Simulation summary

compound & space group & case & method & remark & isotropic ¹⁷O hyperfine coupling a [MHz] & axial ¹⁷O hyperfine coupling b (A∥ = a + 2b) [MHz] & quadrupole coupling eQVzz/h of ¹⁷O [MHz] & field-gradient asymmetry η & net spin on the atom (in its Voronoi cell) [electrons] & net s spin on the atom (in its PAW sphere) [electrons] \\
\hline
monoclinic zirconia & P2₁/c & ruthenium-on-zirconium substitution (Ru_Zr), charge -3, spin 1/2, about C1 symmetry, nucleus: O with 1 Ru at 2.06 Å and 3 Zr at 2.10 to 2.22 Å, 2.06 Å from the atom with the most spin & DFT-HSE06 & this charge is never the stable one & -9.78 & -6.39 & -2.37 & 0.38 & 0.037 & 0.001 \\